DFT results

With rev-vdW-DF2, we obtain for CH₃CHOH adsorbed on the Rh(111) surface precovered with 9.9 × 10^14 F atoms/cm² (1.01 nm² cell) (remark: this method missed its lab check on clean surfaces; includes a transfer of charge that depends on the cell, and is probably overstated) a ΔEf (vs. CH₄(g), H₂O(g), H₂(g)) of 0.04 eV.